Calculated properties

crystal; symmetry; case; theory; remark; result
saddle point on the gas-phase oxygen-transfer path from RuH₂(PF₃)₃ + N₂O to RuH₂(O)(PF₃)₃ + N₂; -; along the singlet reaction coordinate; ωB97X-D3(BJ); -; "N-O distance (breaking bond) 1.66 Å; N-O Mayer bond order (breaking bond) 0.49; Ru-O distance (forming bond) 2.00 Å; Ru-O Mayer bond order (forming bond) 0.77"
amorphous Ga-Zn oxide (Ga:Zn = 2:1); -; "Ga atom (bonded to 4 O; 2.67 Å from the defect) at interstitial H (charge -1; as a hydroxyl; nearest metals Zn at 2.2 Å, Zn at 2.5 Å, Ga at 2.5 Å, Ga at 2.7 Å and Ga at 2.7 Å)"; LAK on r2SCAN geometries; "such values missed their lab check; a learned potential made the glass; the structure isn't a minimum in HSE06; metals trap two of the electrons; includes a lasting rearrangement of the glass"; quadrupole coupling C_Q of ⁷¹Ga 20.2 MHz
zinc-blende GaAs; F-43m, #216; Ga–B defect pair (GaAs–BGa), charge +1, spin 1/2, about Cs symmetry, nucleus: Ga with 4 As at 2.45 to 2.47 Å, 6.24 Å from the atom with the most spin, mean of 2 alike; PBEsol on HSE06 geometries; "probably depends on the cell's size; the isotropic part lacks core polarization"; "isotropic ⁶⁹Ga hyperfine coupling a 16.7 MHz; axial ⁶⁹Ga hyperfine coupling b (A∥ = a + 2b) 5.64 MHz"
the reaction MoCp2Cl2* → Mo(cyclo[CCHCHCHCH])CpCl2* + H* on Mo(110) precovered with 6.8 Cl per nm²; -; 1.75 nm² cell; optB88-vdW//rev-vdW-DF2; "the same calculation in rev-vdW-DF2 missed its lab check on clean surfaces' barriers; it binds differently on the clean surface"; energy of the transition state less that on the clean surface, both relative to the gas 1.46 eV
an extra H atom in amorphous Cu60Zr40; -; in one cell, at the most stable site, with nearby atoms Zr 2.05, Zr 2.06, Zr 2.13, Zr 2.15 Å away, without zero-point energy; PBEsol on rescaled r2SCAN geometries; "the same calculation in r2SCAN missed its lab check on diffusion barriers; a learned potential made the glass"; solution energy at the most stable site (per atom, from H2 gas) -0.98 eV
reaction Ru(acac)* → Ru* + acac* on Al/Ru-terminated RuAl(110); -; acac: acetylacetonate; harmonic transition-state theory on r2SCAN+rVV10//rev-vdW-DF2; "the same calculation in rev-vdW-DF2 missed its lab check on barriers; the slab's lower magnetic state isn't used"; "log10 of the forward rate constant in s⁻¹ (200 °C) 6.2; log10 of the forward rate constant in s⁻¹ (300 °C) 7.3; log10 of the forward rate constant in s⁻¹ (400 °C) 8.0; log10 of the backward rate constant in s⁻¹ (300 °C, per site at unit coverages) 7.4"
interstitial C near the interface of Al2O3 on 4H-SiC(0001); -; 1.1 Å into the amorphous Al2O3 from interface 1, the Si face, (0001), of 4H-SiC against Al2O3, bonded to 1 Al + 2 O at charge +2, bonded to 3 Al + 1 O at charge -2; DFT (r2SCAN); "one site in one model; includes a wider rearrangement of the stack; its depth differs with its charge; the same calculation in HSE06 missed its lab check"; effective correlation energy U (charge 0) 0.95 eV
bare (10-10) face of GaN; -; "F atom (bonded to Si, and to Ga of the surface; F-Si 1.92 Å, F-surface Ga 1.92 Å) of intact adsorbed SiF4, adsorption density 1.01 nm⁻²"; HSE06 ΔSCF on r2SCAN+rVV10 geometries; "not checked against measurements; partly dissociated, with a bond stretched by over 18%"; core-level F 1s binding-energy shift (relative to F bonded to Si in gaseous SiF4) -4.05 eV